First-principles data

(101) surface of α-cristobalite SiO2 with 4.9 Q³ silanols/nm², band of the O-H stretch of OH bonded to Hf (the 3rd highest in wavenumber of 3 such; one mode per cell) at the reacting site before the step Hf-O-H* + Zr(NMe2)4 → Hf-O-Zr(NMe2)3* + HNMe2 (earlier: HfCl4 binds at O-H and loses Cl as HCl, then H2O replaces the grafted group's Cl with OH, releasing HCl (three times)), in-plane cell area of 1.6 nm²; r2SCAN+rVV10 (remark: not checked against measurements); out-of-plane IR intensity per cell 20 km/mol
Si(100)-2×1 saturated with one OH and one H per dimer (OH groups aligned on one side of the row), band of the Mo-Cl stretch of Cl bonded to Mo (mixed with the skeletal bend at Mo bonded to Cl and three O; one mode per cell) at the reacting site before the step O-H* + O-MoO2Cl* → (O)2MoO2* + HCl (earlier: MoO2Cl2 binds at O-H and loses Cl as HCl), in-plane cell area of 1.2 nm²; r2SCAN+rVV10 (remark: not checked against measurements); out-of-plane IR intensity per cell 24 km/mol
NH2/NH-terminated β-Si3N4(0001) (6.0 NH2 nm⁻², 6.0 NH nm⁻²), band of the antisymmetric Hf-N stretch of NH2 bonded to Hf (2 modes per cell) at the reacting site before the step N-H* + N-Hf(NH2)3* → (N)2Hf(NH2)2* + NH3 (earlier: HfCl4 binds at N-H and loses Cl as HCl, then NH3 replaces the grafted group's Cl with NH2, releasing HCl (three times)), in-plane cell area of 1.5 nm²; DFT-PBEsol (remark: not checked against measurements; less sure, as it couples to atoms that were held); out-of-plane IR intensity per cell 8.4 km/mol